According to ωB97M-V/C-PCM//B3LYP-D4, Si-Si bond cleavage in Si(SiH₃)(OH)₂-SiH₃ (a cluster model of silicon) by HF₂⁻ in aqueous solution (2 added explicit waters, c(etchant) = 1 mol/L, along the associative path) (remark: this method missed its lab check; the change with temperature is unreliable) has a log10 k (Eyring, per bond, k in s⁻¹, 80 °C, 1 M etchant) of 4.2. According to r2SCAN on r2SCAN+rVV10 geometries, a free-standing (100) film of 6 cation layers cut from polar orthorhombic (Pca21) HfO2 (polar axis c, 1×2 cell, bare, doped with 1 Ca for Hf and 1 O vacancy per 51 Å² cell, dopants in the second cation layer) (remark: the same calculation in r2SCAN+rVV10 missed its lab check; includes a move of the O vacancy to the surface; the doped film is only metastable with the dopants in the middle; includes a rearrangement of a face with the dopants in the middle) has an E_seg(Ca) vs. slab center, negative means segregation is favored of -0.653 eV per Ca. At the HSE level, the Si-H pair (Si_Hf–Hᵢ) in monoclinic hafnium oxide (P2₁/c) (spin magnetic moments of 1 and 0 μB in charge states 0 and -1, respectively) (remark: one charge is never the lowest (negative U); the host also self-traps holes; such energies were too low in their lab check) shows a vertical photoluminescence energy for hole capture at charge -1 of 0.22 eV and a vertical optical transition energy for hole ionization at q = 0 of 5.11 eV. According to G0W0@ωB97X-D3(BJ)//ωB97X-D3(BJ), gaseous Cr(CO)4(NMe3) (name: tetracarbonyl(trimethylamine)chromium) (remark: not checked against measurements) has a binding energy of occupied level 19 counted down from the HOMO, degenerate levels counted once of 18.7 eV, a binding energy of occupied level 20 counted down from the HOMO, degenerate levels counted once of 21.0 eV, a binding energy of occupied level 21 counted down from the HOMO, degenerate levels counted once of 24.1 eV, a binding energy of occupied level 22 counted down from the HOMO, degenerate levels counted once of 29.9 eV and a binding energy of occupied level 23 counted down from the HOMO, degenerate levels counted once of 33.6 eV. According to r2SCAN+rVV10, C₂H₆/Ti(0001), clean surface (molecularly adsorbed at 0.84 per nm²) (remark: the slab's magnetism is unchecked; the slab's magnetism is probably much exaggerated) has a surface distortion energy of 0.03 eV, an adsorbate distortion energy of 0.01 eV, an interaction energy between the distorted adsorbate and distorted surface of -0.27 eV and a dispersion component of the adsorption energy from the nonlocal correlation functional of -0.17 eV. According to r2SCAN on HSE06 geometries, a Sc atom occupying a Si lattice site in beta-silicon nitride (P6₃/m) (charge 0, spin 1/2, about Cs symmetry, nucleus: N with 2 Si at 1.74 Å and 1 Sc at 2.06 Å, with the most spin) has a ¹⁴N nuclear quadrupole coupling constant of 3.92 MHz and a net spin within the atom's Voronoi cell of 0.601 electrons. At the LAK on r2SCAN geometries level, an O atom (bonded to 4 Zn at 1.94 to 2.02 Å) in amorphous gallium zinc oxide with an atomic Ga:Zn ratio of 1:2 (quenched structure 4, no defects) (remark: such values missed their lab check; a learned potential made the glass) shows a nuclear quadrupole coupling constant C_Q of ¹⁷O of -2.44 MHz. At the DD-PBE0 on HSE06 geometries level, the N-W pair (N_O–W_Hf) in HZO (Pc) (polar orthorhombic polymorph, (001) planes occupied alternately by hafnium and zirconium, net charge 0, electron spin 1/2, at the oxygen position averaging 2.11 Å from 2 Hf and 1 Zr, symmetry close to C1) shows a summed spin population Σρ(Hf) of 0.01 electrons, a summed spin population Σρ(N) of -0.04 electrons, a summed spin population Σρ(O) of 0.20 electrons, a summed spin population Σρ(W) of 0.79 electrons and a summed spin population Σρ(Zr) of 0.03 electrons. At the rev-vdW-DF2 level, the band of the O-H stretch of weakly hydrogen-bonded OH bonded to Si (the higher in wavenumber of 2 such; 3 modes per cell) at the reacting site before the step O-H* + MoOCl4 → O-MoOCl3* + HCl on hydroxylated (101) face of α-cristobalite SiO₂ with 4.9 OH nm⁻² present as single silanols (supercell cross-section 1.6 nm²) shows a mean bond distance of the stretching bonds of 0.976 Å. According to ωB97M-V/SMD//B3LYP-D4, the aqueous cleavage of the Ta-O bond of TaO(OH)2-OTaO(OH)2 (a cluster model of Ta2O5) by HF (4 further explicit waters, etchant at 1 mol/L, a path on which the metal first binds the new group) (remark: this method missed its lab check; includes the metal's uptake of water; the metal may hold too few waters; forms with a further bridge, which can be much lower, were left out) has an electronic energy ΔE of the prereaction complex referenced to the free reactants of -168.6 kJ/mol, a ΔE_elec of TS1 (Ta–F formation, H transfer) vs. separated reactants of -127.6 kJ/mol, an electronic energy of INT1 (scissile bond intact, new group other than water bound to the metal) relative to the isolated reactants of -213.4 kJ/mol, a relative electronic energy of TS2 (2 H transfers, separated reactants as zero) of -145.3 kJ/mol, an IM2 electronic energy vs. isolated reactants (non-water ligand added to metal, target bond unbroken) of -194.7 kJ/mol and a ΔE_elec of the product complex vs. separated reactants of -175.4 kJ/mol. At the r2SCAN on HSE06 geometries level, a Pb atom occupying a Zr lattice site in monoclinic zirconia (P2₁/c) (charge -1, spin 1/2, about C1 symmetry, nucleus: O with 2 Zr at 1.99 to 2.10 Å and 1 Pb at 2.17 Å, 2.17 Å from the atom with the most spin) (remark: this charge is never the stable one) shows a CQ(¹⁷O) of -1.93 MHz and a net spin within the atom's Voronoi cell of 0.100 electrons. According to RPBE//rev-vdW-DF2, the Si₂H₆* → SiH₃SiH₂* + H* step on an Rh(111) slab with 2.5 Me-amd per nm² already adsorbed (1.57 nm² cell, Me-amd: N,N'-dimethylacetamidinate) (remark: the saddle has no imaginary mode on a rigid slab; the saddle is mainly another motion than the bond's breaking; further bonds break past the saddle) has a saddle-point energy with respect to the gaseous reactant of 0.92 eV. At the ωB97X-D3(BJ) level, the transition state of the gas-phase protolysis Cu(dmap)2 + CH3CH(CH3)OH → Cu(CH3CH(CH3)O)(dmap) + Hdmap (doublet path; Hdmap: 1-dimethylamino-2-propanol, dmap: 1-dimethylamino-2-propoxide) shows a magnitude of the imaginary vibrational frequency of 272 cm⁻¹, a Hirshfeld fragment charge (first reactant) of 0.25 e and a sum of atomic spin populations over the first reactant of 1.00. At the HSE06 on r2SCAN geometries level, an H on metal at interstitial H (charge -1) in amorphous InGaZnO_x (In/Ga/Zn molar ratio 1/4/1) (remark: such values missed their lab check, which had only other elements; a learned potential made the glass; some sites include a lasting rearrangement of the glass; most sites probably have a lower form) shows a mean absolute value of C_Q(H-2) over the 8 sites bonded to 1 Ga plus 1 Zn of 0.067 MHz and a mean absolute value of C_Q(H-2) over the 3 sites bonded to 1 In of 0.053 MHz. At the HSE06 (partly with r2SCAN force constants) + T-matrix level, Zn at a substitutional site in diamond (carbon) (in the q = -2 charge state) (remark: not checked against measurements; from a small supercell, whose images affect the defect strongly) shows a lowest frequency of resonant phonon scattering, identified from phase shifts, sharp or broad of 8.1 THz. According to harmonic transition-state theory on RPBE//rev-vdW-DF2, the reaction Al(N(CH3)2)3* → Al(N(CH3)2)2* + N(CH3)2* on Al-terminated θ-CuAl2(001) precovered with 8.2 Cl per nm² (cell cross-section 1.83 nm^2) (remark: the surface itself rearranges; the layer rearranges into a higher form than its reference, and a lower one may exist; getting through the layer probably has a higher barrier; only an estimate, as no saddle converged; may be too fast, as any rise to the separated fragments isn't counted) has a log10 of the probability of reaction per impinging gas molecule at 300 °C, provided the layer does not block it of -40.8. According to LAK on r2SCAN geometries, MgZnO2 (Pmc21) with In on 12.5% of the Zn sites (2.6×10²¹ cm⁻³) (ordered alloy, periodic array of neutral dopants, at the undoped r2SCAN lattice, no spin-orbit coupling) (remark: the same calculation in HSE06 missed its lab check) has an optical effective mass along a of the undoped host in the rigid-band approximation at the same electron concentration of 0.587 m_0, a rigid-band electron optical mass along [010] of the dopant-free host at the same carrier concentration of 0.606 m_0 and an optical effective mass for E ∥ c (pure host, rigid bands, equal electron count) of 0.596 m_0. At the r2SCAN+rVV10 on r2SCAN geometries level, Ag dissolved interstitially in low-k organosilicate glass (SiCOH) with two CH3 groups for every three Si (+2 charge state, Fermi level at the middle of the gap, averaged over supercells using the most stable site in each) (remark: not checked against measurements; the glass is a bond-switching model) shows a solution energy with bulk silver as the reference state of 6.00 eV and a solution energy relative to a free Ag atom of 2.83 eV. According to r2SCAN on r2SCAN+rVV10 geometries, an O atom (bonded to C and Ru, and to 2 Mo of the surface) of intact adsorbed Ru(acac)3 on clean Mo(110) (areal coverage of 0.65 per square nanometer) (remark: partly dissociated, with a bond stretched by over 18%; at best metastable, as a reacted form is lower) has a ground-state QTAIM charge of O of -1.15 e, a net Bader charge of the core-ionized oxygen atom, core-hole charge included of -0.75 e and an extra electrons in the adsorbate's Bader volumes with the core hole relative to the ground state (overestimate of charge transfer) of 0.77. According to ωB97M-V/SMD//B3LYP-D4, Si-Si bond cleavage in SiH(SiH₃)(OH)-SiH₃ (a cluster model of silicon) by NH₂O⁻ in aqueous solution (3 added explicit waters, c(etchant) = 1 mol/L, along the associative path) (remark: this method missed its lab check) has an electronic energy ΔE of the prereaction complex referenced to the free reactants of -82.2 kJ/mol, a ΔE_elec of TS1 (Si–O formation, H transfer) vs. separated reactants of -58.6 kJ/mol, a ΔEel (separated reactants → INT1 adduct) of -76.0 kJ/mol, a second-transition-state electronic energy ΔE measured from the isolated reactants (Si–Si bond scission) of -52.8 kJ/mol, an electronic energy of the bond-cleaved second intermediate (new substituent at the center) measured from the reactants at infinite separation of -64.0 kJ/mol and an electronic energy ΔE of the third TS (transfer of H) measured from the isolated reactants of -53.9 kJ/mol. At the optB88-vdW//rev-vdW-DF2 level, the reaction NiCp(NO)* → Ni(Cp)* + NO* on Ni/Si-terminated NiSi(111) precovered with 7.8 Ni per nm² (cell cross-section 1.16 nm^2) (remark: the same calculation in rev-vdW-DF2 missed its lab check on clean surfaces' barriers) shows an intrinsic activation energy of the surface step, from the adsorbed reactant of 0.42 eV and a saddle-point energy with respect to the gaseous reactant of -2.80 eV. According to r²SCAN, Sb substituting for Ta in amorphous Ir₄₅Ta₅₅ (sample mean, one value per site) (remark: this method missed its lab check; a learned potential made the glass; only 2 sites gave a value; sites were chosen for an easy hop of the host's atom) has a Q − Q_self for the vacancy hop, with Ta as the self-diffusing atom (barrier difference less binding) of -0.87 eV. According to DD-RSH-CAM, a Pb atom occupying a Mg lattice site in ZnMgSe₂ (P-4m2) (ordered phase of the alloy) has a ZPL of the conduction-band-to-defect transition (initial charge state +1) of 2.07 eV, a Franck–Condon shift for electron capture at charge +1 of 0.44 eV, a mean phonon energy ħω for electron capture at q = +1 of 25 meV, a lower bound on the HR factor for electron capture at charge +1 of 17.4, a classical activation energy for non-radiative electron capture by a centre of charge +1 of 1.51 eV and an emission maximum assuming radiative electron capture by a center of charge +1 of 1.63 eV. At the HSE06-D3(BJ)//r2SCAN+rVV10 level, the etch reaction LaCl3(s) + 2 NH3(g) → LaCl(NH2)2(g) + 2 HCl(g) of bulk LaCl3 (P63/m) (remark: only r2SCAN+rVV10 has a lab check's verdict) shows an energy of the overall reaction per atom removed of 6.54 eV.